r2SCAN+rVV10 predicts that C2H6 on chlorinated monoclinic HfO2(-111) with 2.3 singly coordinated (terminal) and 6.9 bridging Cl per nm² (associative (non-dissociative) adsorption at 0.76 nm⁻²) has a smallest interatomic distance between non-bonded adsorbate H and surface Hf atoms of 3.62 Å, a maximum change in C–H bond length upon adsorption of 0.002 Å and a maximum change in C–C bond length upon adsorption of 0.000 Å.